[r2SCAN meta-GGA] orthorhombic AcCe2Pt4 (Immm): abs(m_spin) on Ce (SOC) = 0.70 Bohr magnetons
[r2SCAN meta-GGA] triclinic Ag4Mg5Zn2 (P-1): C_abs/V of a small sphere in water (400–700 nm) = 9.4 μm²/μm³, C_abs/V of a small sphere in water (700–1350 nm) = 4.2 μm²/μm³
[r2SCAN meta-GGA] monoclinic PtScSi3 (P2/m): shear modulus G = 61.6 GPa, E-modulus = 160 GPa, Poisson's coefficient ν = 0.30, D_calc = 6.39 g/cc, inverse volume compressibility = 125 GPa, universal elastic anisotropy index = 0.48
[HSE06 hybrid DFT] monoclinic Ba3MgO9W2 (C2): magnitude of the largest W magnetic moment within atomic spheres = 0.36 Bohr magnetons
[r2SCAN meta-GGA] tetragonal AsGdPd5 (P4/mmm): net magnetization = 0.00 μB/atom
[HSE06 hybrid DFT] orthorhombic CoSn2Y3 (Pnma): theoretical bandgap energy = 0.00 eV
[r2SCAN+U] Cs2SrU2O7 (I4/mmm): enthalpy of formation = -3.14 eV/atom
[r2SCAN meta-GGA] CrFe14Zn (Cmmm): DOS(EF) = 0.53 per eV per atom